| crystal | space group | theory | remark | enthalpy of mixing ΔH_mix from the R3m end members TlLiIBr and KLiIBr [meV/atom] |
|---|---|---|---|---|
| K2TlLi3I3Br3 | Cm | DFT-PBEsol | doubtful: the cell and its end members may not have kept one structure | -1.056 |